Calculated properties

reaction Ru(Me-amd)2(CO)2* → Ru(CH3NC(CH3)NCH2)(Me-amd)(CO)2* + H* on Ru(10-15) precovered with 5.9 NH per nm², 1.69 nm² cell, Me-amd: N,N'-dimethylacetamidinate by rev-vdW-DF2 (remark: the layer rearranges into a higher form than its reference, and a lower one may exist; the search may have missed a lower arrangement of the layer) => C-H distance in the transition state (breaking bond) 1.49 Å, magnitude of the transition state's imaginary frequency (rigid slab) 913 cm-1, net Bader charge on the adsorbate in the transition state -1.28 e, zero-point correction to the forward barrier -0.15 eV
water-induced Si–C bond rupture facilitated by aqueous NH3 in the organosilicate low-k model compound Si(OH)F2-CH3, associative attack at 1 molar etchant, with 3 more water molecules included explicitly by LC-ωPBE-D3(BJ)/SMD//B3LYP-D4 (remark: this method missed its lab check; the change with temperature is unreliable) => log10 of the Eyring rate per bond in s⁻¹ (80 °C, 1 mol/L of etchant) -10.5
alpha-MoTe2, Ti at an interstitial site by r2SCAN+rVV10 with HSE06 band edges (remark: a lower state may be missing; a charge may not be stable) => lowest stable charge -2 e
alpha-Al2O3 (R-3c), C on Al's site next to Hf on Al's site, in its lowest form at each charge by DD-r2SCAN (remark: not checked against measurements) => relaxation volume (charge +2, Fermi level at the valence band top) 12.9 Å³, relaxation volume (charge +2, Fermi level at the conduction band bottom) 28.9 Å³, slope of the formation energy with tensile biaxial strain in the (001) plane (charge +2, Fermi level at the valence band top) -104 meV/%, slope of the formation energy with tensile strain under uniaxial stress along [100] (charge +2, Fermi level at the valence band top) -37 meV/%
amorphous Ga-Zn mixed oxide with a molar Ga-to-Zn ratio of 2:1, Ga atom (bonded to 4 O; 2.52 Å from the defect) at an O vacancy holding one H (charge +1; as H on metal; the missing O was bonded to 2 Ga and 1 Zn; nearest metals Ga at 1.9 Å, Zn at 2.0 Å, Ga at 2.5 Å, Ga at 2.5 Å and Zn at 3.5 Å) by DFT-r2SCAN (remark: such values missed their lab check; a learned potential made the glass; includes a lasting rearrangement of the glass) => quadrupole coupling C_Q of ⁷¹Ga 13.3 MHz, field-gradient asymmetry η 0.26
rock salt ZnO with S on 2.08% of the anion sites, Zn48O47S supercell, zero stress by r2SCAN+rVV10 => effective coordination number of Zn 5.9, mean bond length of Zn 2.133 Å, effective coordination number of O 6.0, mean bond length of O 2.131 Å, effective coordination number of S 6.0, mean bond length of S 2.296 Å
the aqueous cleavage of the Ge-O bond of GeH2(SiH3)-OH (a cluster model of SiGe) by water, 3 further explicit waters, in pure water, associative path by ωB97M-V/C-PCM//B3LYP-D4 (remark: this method missed its lab check; in ωB97M-V/SMD it lies below a neighboring minimum, so is no barrier from that side) => Gibbs energy of the first transition state relative to the separated reactants (Ge-O forms and 2 H transfers, 25 °C) 103.9 kJ/mol, Gibbs energy of the second transition state relative to the separated reactants (Ge-O breaks and 2 H transfers, 25 °C) 103.9 kJ/mol
In2O3 in the amorphous phase, O atom (bonded to 4 In; 3.44 Å from the defect) at an O vacancy holding two H (charge 0; as two H on metals; the missing O was bonded to 3 In; nearest metals In at 2.2 Å, In at 2.3 Å, In at 2.4 Å, In at 3.2 Å and In at 3.2 Å) by DFT-r2SCAN (remark: not checked against measurements; a learned potential made the glass; with the core hole its sign may differ) => initial-state O 1s binding-energy shift (relative to its element's mean in the defect-free film) -0.10 eV, initial-state O 1s binding-energy shift (relative to the same atom without the defect) 0.14 eV
monoclinic HfO2 (P21/c), Zr on Hf's site next to interstitial H, charge 0, spin 1/2, about C1 symmetry, nucleus: O with 3 Hf at 2.13 to 2.21 Å and 1 Zr at 2.21 Å, 2.21 Å from the atom with the most spin by PBEsol on HSE06 geometries (remark: this charge is never the stable one) => isotropic ¹⁷O hyperfine coupling a -0.08 MHz, axial ¹⁷O hyperfine coupling b (A∥ = a + 2b) -2.77 MHz, quadrupole coupling eQVzz/h of ¹⁷O -0.76 MHz, net spin on the atom (in its Voronoi cell) 0.035 electrons
Cl_O in amorphous In-Ga-Zn-O (In:Ga:Zn = 5:1:3), O site with d(O–Zn) = 1.99, 2.12 Å and d(O–In) = 2.08, 2.19 Å in the defect-free cell, εF at CBM, μ = ½E(Cl2) and ½E(O2) by HISS (remark: a learned potential made the glass; not checked against measurements; one site in one model; may include the glass's own relaxation) => formation energy (charge +1) 1.45 eV
diamond-cubic Ge, substitutional Hg, at the measured lattice, charge 0, spin 1, about C3v symmetry, nucleus: Ge with 4 Ge at 2.45 Å, 6.19 Å from the atom with the most spin, mean of 6 alike by DFT-HSE06 (remark: the ground state is unsure; probably depends on the cell's size; sensitive to the k-mesh; the isotropic part lacks core polarization) => principal ⁷³Ge hyperfine value (smallest in size) -0.64 MHz, principal ⁷³Ge hyperfine value (middle in size) -0.76 MHz, principal ⁷³Ge hyperfine value (largest in size) -4.07 MHz
α-cristobalite SiO2(101) with 4.9 single silanols per nm², band of the torsion of OH bonded to Si (mixed with the bend of OH bonded to Hf; one mode per cell) at the reacting site after the step O-HfI3* + H2O → O-HfI2(OH)* + HI (earlier: HfI4 binds at O-H and loses I as HI), 1.6 nm² cell by rev-vdW-DF2 (remark: not checked against measurements; the product may have lower forms; less sure, as it couples to atoms that were held) => infrared intensity (per cell, field normal to the surface) 4.1 km/mol
c-BN, complex of a C atom occupying a B lattice site and a Mg atom occupying a B lattice site, charge -1, spin 1/2, about C1 symmetry, nucleus: N with 1 C at 1.40 Å, 2 B at 1.50 to 1.54 Å and 1 Mg at 1.84 Å, 1.4 Å from the atom with the most spin by DFT-HSE06 (remark: this charge is never the stable one) => principal ¹⁴N hyperfine value (smallest in size) -4.91 MHz, principal ¹⁴N hyperfine value (middle in size) -8.35 MHz, principal ¹⁴N hyperfine value (largest in size) -8.60 MHz, core-polarization part of the isotropic ¹⁴N hyperfine coupling 0.17 MHz
zincblende Al0.75Sc0.25N containing substitutional Ti (8.33 at.%, cation basis) and C (8.33 at.%, anion basis), zero stress, one Al32Sc12Ti4C4N44 special quasirandom structure (SQS) by r2SCAN+rVV10 (remark: not checked against measurements) => lattice constant a 4.523 Å
clean monoclinic ZrO2(-111) slab, Cl atom (bonded to Mo; Cl-Mo 2.29 Å) of intact adsorbed MoOCl4, 0.75 nm⁻² coverage by PBEsol ΔSCF on r2SCAN+rVV10 geometries (remark: its lab check passed, but had no case like this; partly dissociated, with a bond stretched by over 18%; less sure, as electrons probably drifted into a level that the hole pulls down) => core-level Cl 2p3/2 binding energy (from the vacuum level of the adsorbate-free surface, calibrated to one measured line) 203.62 eV
amorphous Ga2O3, Ga atom (bonded to 5 O; to 4 O without the defect; 3.79 Å from the defect) at an O vacancy with one H 3.0 Å away (charge -1; as H on metal; the missing O was bonded to 3 Ga; the metals nearest to the vacant site are Ga at 1.5 Å, Ga at 1.8 Å, Ga at 2.3 Å, Ga at 3.2 Å and Ga at 3.5 Å) by DFT-r2SCAN (remark: not checked against measurements; a learned potential made the glass; metals trap two of the electrons; without the cell's charged background, about 0.2 eV higher per unit of positive charge; with the core hole its sign may differ) => initial-state Ga 1s binding-energy shift (relative to its element's mean in the defect-free film) -0.23 eV, initial-state Ga 1s binding-energy shift (relative to the same atom without the defect) -0.28 eV
InGaZnO4 (amorphous, surface OH: 6.9 nm⁻²), band of the Ga-O stretch of OH bonded to Ga (one mode per cell) at the reacting site before the step O-SiH2(NHtBu)* + H2O → O-SiH2(OH)* + tBuNH2 (earlier: SiH2(NHtBu)2 binds at O-H and loses NHtBu as tBuNH2), cell area 1.2 nm² by rev-vdW-DF2 (remark: one small patch, and a learned potential made the glass) => mean length of the stretching bonds 1.838 Å
an O vacancy near the interface of amorphous Al2O3 on bixbyite In2O3(001), 5.2 Å into the amorphous Al2O3 from interface 1 by DFT-r2SCAN (remark: one site in one model; one charge is only metastable; the defect moves or rebonds away from this site; a lower structure may be missing; the same calculation in HSE06 missed its lab check) => transition level above valence band of bixbyite In2O3 (+2/0) 3.88 eV
bixbyite Y2O3, complex of an Al atom occupying an Y lattice site and a N atom occupying an O lattice site, charge +3, C1 symmetry, atom: the defect's Al, with 3 O and 1 N as neighbours by DFT-r2SCAN => on-site force constant (stiffest axis, with all other atoms held) 30.6 eV/Å², on-site force constant (middle axis, with all other atoms held) 27.7 eV/Å², on-site force constant (softest axis, with all other atoms held) 21.0 eV/Å²
amorphous InGaZnO_x (In/Ga/Zn molar ratio 3/1/2), O atom (bonded to 2 In, 1 Ga and 1 Zn; 3.78 Å from the defect) at interstitial H (charge -1; as H on metal; nearest metals Zn at 1.7 Å, In at 1.9 Å, In at 2.2 Å, In at 2.8 Å and In at 3.2 Å) by DFT-r2SCAN (remark: not checked against measurements; a learned potential made the glass; usually not the lowest form at this charge; without the cell's charged background, about 0.2 eV higher per unit of positive charge; with the core hole its sign may differ) => initial-state O 1s binding-energy shift (relative to its element's mean in the defect-free film) -0.37 eV, initial-state O 1s binding-energy shift (relative to the same atom without the defect) -0.19 eV
uncovered (111) face of rhodium, band of the up-and-down vibration of H bonded to three Rh (2 modes per cell) at the reacting site after the step H2 → H* + H* (H2 dissociates at a bond to H), cell area 1.0 nm² by r2SCAN+rVV10 (remark: such values missed their lab check in r2SCAN+rVV10; the product may have lower forms) => harmonic wavenumber (intensity-weighted mean) 1126 cm-1, harmonic wavenumber with D in place of H 796 cm-1
product complex of the gas-phase protolysis NbCp(CO)4 + N2H4 → Nb(NH2NH)(CO)4 + CpH, total electron spin 0 by PW6B95-D3(BJ)//ωB97X-D3(BJ) (remark: not checked against measurements) => enthalpy at 298 K relative to the separated reactants 125.0 kJ/mol
gaseous SbMe2(NHtBu), name: (tert-butylamido)dimethylantimony by G0W0@ωB97X-D3(BJ)//ωB97X-D3(BJ) (remark: not checked against measurements) => binding energy of occupied level 8 (counted from the highest, with levels of like energy grouped) 13.8 eV, binding energy of occupied level 9 (counted from the highest, with levels of like energy grouped) 14.2 eV, binding energy of occupied level 10 (counted from the highest, with levels of like energy grouped) 15.0 eV, binding energy of occupied level 11 (counted from the highest, with levels of like energy grouped) 15.8 eV, binding energy of occupied level 12 (counted from the highest, with levels of like energy grouped) 16.8 eV, binding energy of occupied level 13 (counted from the highest, with levels of like energy grouped) 18.2 eV
O-site vacancy in amorphous quaternary In–Ga–Zn–O, In:Ga:Zn = 3:1:1, N = 168 atoms, sample 7 by HSE06 (relaxed in HSE06) + transition-state theory with r2SCAN prefactors (remark: a learned potential made the glass; not checked against measurements; the highest saddle's energy is only estimated; corrected for the glass's own relaxation) => activation energy of the defect's diffusivity (charge +2, 100 to 400 °C) 1.15 eV, log10 of the diffusivity's Arrhenius prefactor in cm²/s (charge +2, 100 to 400 °C) -0.5